Calculated properties

| crystal | symmetry | case | theory | remark | result |
|---|---|---|---|---|---|
| alpha-quartz germania | No. 152 | Y-for-Ge substitution next to an Y-for-Ge substitution (Y_Ge–Y_Ge), charge -1, spin 1/2, about C1 symmetry, nucleus: Ge with 4 O at 1.73 to 1.77 Å, 2.81 Å from the atom with the most spin | DFT-HSE06 | this charge is never the stable one | quadrupole coupling eQVzz/h of ⁷³Ge -24.5 MHz; field-gradient asymmetry η 0.52; net spin on the atom (in its Voronoi cell) -0.003 electrons; net s spin on the atom (in its PAW sphere) -0.001 electrons; net p spin on the atom (in its PAW sphere) -0.002 electrons |
| monoclinic ZrO2 | P21/c | Ge on Zr's site next to Ti on Zr's site, charge +1, spin 1/2, about C1 symmetry, nucleus: Ge with 5 O at 1.86 to 1.97 Å, part of the defect, 2.82 Å from the atom with the most spin | DD-PBE0 on HSE06 geometries | a lower, rearranged state exists | quadrupole coupling eQVzz/h of ⁷³Ge -25.2 MHz; net spin on the atom (in its Voronoi cell) -0.005 electrons |
| wurtzite gallium nitride | No. 186 | Li-for-Ga substitution next to a Ge-for-Ga substitution (Li_Ga–Ge_Ga), charge +1, spin 1, about C1 symmetry, nucleus: Ge with 4 N at 1.83 to 1.90 Å, part of the defect, 3.87 Å from the atom with the most spin | r²SCAN on HSE06 geometries | - | quadrupole coupling eQVzz/h of ⁷³Ge 21.0 MHz; net spin on the atom (in its Voronoi cell) 0.000 electrons |
| monoclinic gallium(III) oxide | - | Ge-for-Ga substitution next to a Ca-for-Ga substitution (Ge_Ga–Ca_Ga), charge +1, spin 1/2, on the Ga site with 4 O at a mean 1.84 Å and the Ga site with 6 O at a mean 2.00 Å, about C1 symmetry, nucleus: Ge with 4 O at 1.73 to 1.77 Å, part of the defect, 4.85 Å from the atom with the most spin | DD-PBE0 on HSE06 geometries | - | quadrupole coupling eQVzz/h of ⁷³Ge -29.3 MHz; net spin on the atom (in its Voronoi cell) 0.000 electrons |
| hexagonal lanthana | - | Ge-for-La substitution next to a F-for-O substitution (Ge_La–F_O), charge -1, spin 1/2, on the O site with 4 La at a mean 2.39 Å, about C1 symmetry, nucleus: Ge with 2 O at 1.93 to 1.99 Å and 1 La at 3.24 Å, part of the defect and with the most spin | PBEsol on HSE06 geometries | this charge is never the stable one; the sign means little, as η is near 1 | quadrupole coupling eQVzz/h of ⁷³Ge 37.3 MHz |